Computed values

When wolframite-type WMgO₄ (ion: Cu, by: interstitial) is calculated with the learned potential PET-MAD (on structures that it relaxed and DFT didn't), the Cu interstitial migration barrier (MLIP) is 0.39 eV and the 3D migration barrier of interstitial Cu (machine-learning potential) is 1.22 eV.